Crystal & Space group & System & Method & Computed largest energy gap near the Fermi level [eV] & Computed E_gap (HOMO-LUMO) [eV] & measured \\
\hline
anatase hafnium oxide & - & neutral Hf interstitial, 30-atom simulation cell & mBJ & 4.468 & 1.486 & undoped HfO2 (monoclinic, P21/c): band gap 5.7 eV \\
lithium calcium phosphide LiCaP & P31m & In on the Li site, 1 of 9 replaced & AM05 & 0.612 & 0.612 & - \\